Calculated properties

TiPbCs2O4 in R-3m, rhombohedral; r2SCAN meta-GGA; net magnetic moment: 0.00 μB per atom
NaLiSr4Co16Al12Si4 in P4mm; r2SCAN meta-GGA; net magnetic moment: 0.00 μB per atom
Sb16Se21S3 in P-1; r2SCAN+rVV10; net magnetic moment: 0.00 μB per atom
Al2Pt2Cs in R-3m, rhombohedral; r2SCAN+rVV10; net magnetic moment: 0.00 μB per atom
RhMnSm2O6 in P21/c, monoclinic; r2SCAN meta-GGA (remark: 4f moments left out); net magnetic moment: 0.00 μB per atom
Ta4Ni2Rh3Ir7 in P-4m2; r2SCAN meta-GGA; net magnetic moment: 0.00 μB per atom
PbMoTa2 in P4/nmm, tetragonal; r2SCAN meta-GGA; net magnetic moment: 0.00 μB per atom
Ga9Na7S16 in P1, triclinic; r2SCAN+rVV10; net magnetic moment: 0.00 μB per atom
Hf8Ge4Si6SbTe in Amm2; r2SCAN meta-GGA; net magnetic moment: 0.00 μB per atom
ZrBr2 in P-1; r2SCAN+rVV10; net magnetic moment: 0.00 μB per atom
NbTlK3O3F3 in Aem2, orthorhombic; r2SCAN+rVV10; net magnetic moment: 0.00 μB per atom
Bi2Ga4Co5 in C2/m, monoclinic; r2SCAN meta-GGA; net magnetic moment: 0.00 μB per atom
LiY7Cu16O32 in P1; HSE06 hybrid DFT (remark: the magnetic order is undecided); net magnetic moment: 0.00 μB per atom
Ti12Zr3PdPb16O48 in Pm, monoclinic; HSEsol; net magnetic moment: 0.00 μB per atom
AlIn2Ca2As3Te in P63mc, hexagonal; r2SCAN+rVV10; net magnetic moment: 0.00 μB per atom
BaLa9As8SeS in R3m; r2SCAN+rVV10; net magnetic moment: 0.00 μB per atom
La6RuI10 in P-1; r2SCAN+rVV10; net magnetic moment: 0.00 μB per atom
MoSc2O6 in P2/c, monoclinic; r2SCAN meta-GGA; net magnetic moment: 0.00 μB per atom
Al6Mg9Na8SiP16 in P1, triclinic; r2SCAN meta-GGA; net magnetic moment: 0.00 μB per atom
Hf18Si19 in P-4m2, tetragonal; DFT-LDA; net magnetic moment: 0.00 μB per atom
SnHgCuAgS4 in I-4, tetragonal; r2SCAN meta-GGA; net magnetic moment: 0.00 μB per atom
Sc2La2O in P4/mmm, tetragonal; r2SCAN meta-GGA; net magnetic moment: 0.00 μB per atom
chantalite (CaAl2SiO8H4); r2SCAN meta-GGA; net magnetic moment: 0.00 μB per atom
Al7GaCu4Ni4 in P-43m, cubic; r2SCAN meta-GGA; net magnetic moment: 0.00 μB per atom